{"compound": "Ge₂Mg₃N₆Si", "space_group": "#157", "system": "P31m configuration, 33% heteroatomic pairs", "method": "PBE0", "remark": "doubtful: it includes the strain energy of another functional's geometry", "energy measured from that of the P31m ordering with an unlike-pair fraction of 67% [meV/atom]": 9.400}